With r2SCAN+rVV10, we obtain for rhombohedral BiAgP$_{2}$Se$_{6}$ (No. 148) a bulk modulus of 27 GPa.
With r2SCAN+U, we obtain for triclinic Nb$_{2}$Ti$_{3}$Ni$_{3}$Li$_{4}$O$_{16}$ (No. 1) a bulk modulus of 117 GPa.
With DFT-r2SCAN, we obtain for orthorhombic Ti$_{2}$CuGe$_{4}$ (titanium copper germanide) (No. 63) a bulk modulus of 122 GPa.
Calculations on tetragonal Mn$_{3}$Si (manganese silicide) (No. 139) with DFT-r2SCAN yield a bulk modulus of 150 GPa.
Calculations on CdPt3O6 (Cmmm) with DFT-r2SCAN yield a bulk modulus of 220 GPa.
With DFT-r2SCAN, we obtain for monoclinic InP$_{3}$O$_{9}$ (No. 9) a bulk modulus of 50 GPa.
Calculations on Bi2NiMnO6 (C2/c) with r2SCAN+U yield a bulk modulus of 137 GPa.
With DFT-r2SCAN, we obtain for Ni3Si4 (R-3m) a bulk modulus of 175 GPa.
Calculations on orthorhombic intermetallic Mn$_{2}$Pt$_{5}$Zn (No. 55) with DFT-r2SCAN yield a bulk modulus of 208 GPa.
With DFT-r2SCAN, we obtain for La3CS2 (Fddd) a bulk modulus of 87 GPa.
With r2SCAN+U, we obtain for triclinic Fe$_{5}$P$_{4}$O$_{16}$ (No. 2) a bulk modulus of 80 GPa.
With r2SCAN+rVV10, we obtain for monoclinic intermetallic BaCu$_{2}$Sn$_{2}$ (No. 12) a bulk modulus of 49 GPa.